Simulation summary

## isolated Ru adatom on 2 ML of pseudomorphic Co on Cu(100)
PBEsol results
remark: the same calculation in r2SCAN+rVV10 missed its lab check on metal adatoms; the added element's arrangement is assumed
adsorption energy from the free atom (negative if bound): -6.064 eV

## a single Ir adatom on Ta(110)
RPBE results
remark: the same calculation in r2SCAN+rVV10 missed its lab check on metal adatoms
adsorption energy from the free atom (negative if bound): -7.631 eV

## single tungsten adatom on molybdenum (110) subjected to 1.5% in-plane biaxial compression
RPBE results
remark: the same calculation in r2SCAN+rVV10 missed its lab check on metal adatoms
adsorption energy from the free atom (negative if bound): -6.020 eV

## single Cu adatom on Co-substituted W(110) (Co in 1/4 of the top layer)
RPBE results
remark: the same calculation in r2SCAN+rVV10 missed its lab check on metal adatoms; the added element's arrangement is assumed
adsorption energy from the free atom (negative if bound): -3.165 eV

## isolated Ru adatom on Ru(0001) with 0.25 ML of W substituted into the surface layer
PBEsol results
remark: the same calculation in r2SCAN+rVV10 missed its lab check on metal adatoms; the added element's arrangement is assumed
adsorption energy from the free atom (negative if bound): -6.522 eV

## isolated Ir adatom on Ir(111) with 0.25 ML of Co substituted into the surface layer
PBEsol results
remark: the same calculation in r2SCAN+rVV10 missed its lab check on metal adatoms; the added element's arrangement is assumed
adsorption energy from the free atom (negative if bound): -6.463 eV

## individual Ni atom on the (0001) surface of Co
r2SCAN+rVV10 results
remark: this method missed its lab check on metal adatoms
adsorption energy from the free atom (negative if bound): -3.783 eV

## a single Ir adatom on TiN(111), with a full layer of O in the places of the next N
RPBE results
remark: the same calculation in r2SCAN+rVV10 missed its lab check on metal adatoms; the adatom is metastable, as it's lower once it enters or rearranges the surface; an idealized termination
adsorption energy from the free atom (negative if bound): -1.954 eV